Computed values

- the transition state of the gas-phase reaction CoCp(CO) + Si(OH)(CH3)(OSiH3)2 → CoH(OSi(CH3)(OSiH3)2)Cp(CO), triplet path; second reactant: a molecular model of a silanol beside a methyl; surface modeled: a low-k organosilicate: ωB97X-D3(BJ) magnitude of the imaginary frequency 948 cm-1, total Hirshfeld charge on the first reactant's atoms 0.26 e, net spin population on the first reactant's atoms 2.03
- TS for the abstraction MoOCl$_4$ + CH$_3$ → MoOCl$_3$ + CH$_3$Cl in the gas phase, on the doublet surface: ωB97X-D3(BJ) magnitude of the imaginary frequency 80 cm-1, total Hirshfeld charge on the first reactant's atoms -0.04 e, net spin population on the first reactant's atoms 0.12
- the transition state of the gas-phase abstraction Ru(EtCp)2 + CH3 → Ru(cyclo[C(CH2CH2)CHCHCHCH])(EtCp) + CH4, doublet path: ωB97X-D3(BJ) magnitude of the imaginary frequency 1802 cm-1, total Hirshfeld charge on the first reactant's atoms 0.02 e, net spin population on the first reactant's atoms 0.50
- TS for the abstraction MoCl$_4$ + CH$_3$ → MoCl$_3$ + CH$_3$Cl in the gas phase, quartet path: ωB97X-D3(BJ) magnitude of the imaginary frequency 523 cm-1, Mo-C distance (additional bond between the two reactants) 4.55 Å, Mo-C Mayer bond order (additional bond between the two reactants) 0.15, total Hirshfeld charge on the first reactant's atoms -0.11 e, net spin population on the first reactant's atoms 2.42
- the transition state of the gas-phase ligand exchange IrH(CO)4 + Al(CH3)3 → Ir(CH3)(CO)4 + AlH(CH3)2, singlet path: ωB97X-D3(BJ) magnitude of the imaginary frequency 275 cm-1, total Hirshfeld charge on the first reactant's atoms 0.38 e
- transition state for the oxidative addition reaction Rh(CH$_2$CHCH$_2$)(CO)$_2$ + H$_2$O → RhH(CH$_2$CHCH$_2$)(OH)(CO)$_2$ in the gas phase, via the spin-singlet route: ωB97X-D3(BJ) magnitude of the imaginary frequency 1094 cm-1, total Hirshfeld charge on the first reactant's atoms 0.22 e
- gas-phase transition state leading from MoOCl$_4$ and cyclic CH$_2$SiH$_2$CH$_2$SiH$_2$ to MoO(CH$_2$SiH$_2$CH$_2$SiH$_2$Cl)Cl$_3$, singlet path; second reactant: a molecular model of a carbosilane ring of two Si; surface modeled: a low-k organosilicate: ωB97X-V magnitude of the imaginary frequency 225 cm-1, total Hirshfeld charge on the first reactant's atoms -0.06 e
- gas-phase protonolysis TS for SiH$_2$I$_2$ + HCOOH → SiH$_2$IOCHO + HI, via the spin-singlet route: ωB97X-D3(BJ) magnitude of the imaginary frequency 102 cm-1, total Hirshfeld charge on the first reactant's atoms -0.27 e